Task: estimate the r2SCAN on HSE06 geometries result for a H interstitial (H_i) in sinoite (disilicon dinitride oxide) (charge 0, spin 1/2, about Cs symmetry, nucleus: O with 2 Si at 1.62 Å, 2.44 Å from the atom with the most spin) (remark: this charge is never the stable one).
Answer: electric quadrupole interaction constant eQV_zz/h of O-17 -5.16 MHz and site spin magnetisation (Voronoi-cell integration) 0.022 electrons